| compound | system | functional | remark | initial-state chemical shift of the O 1s binding energy from its mean in the defect-free film [eV] | initial-state chemical shift of the O 1s XPS binding energy from the same atom's defect-free value [eV] |
|---|---|---|---|---|---|
| amorphous InGaZnO4 of low density (5.53 g/cm³) | O atom (bonded to 1 Ga and 2 Zn; 3.68 Å from the defect) at interstitial H (charge -1; as a hydroxyl; nearest metals Ga at 2.3 Å, Zn at 2.4 Å, Zn at 2.7 Å, Ga at 2.8 Å and In at 2.9 Å) | r2SCAN | not checked against measurements; a learned potential made the glass; metals trap two of the electrons, and in HSE06 such forms are almost never as stable as charge +1; without the cell's charged background, about 0.2 eV higher per unit of positive charge; with the core hole its sign may differ | 0.07 | 0.50 |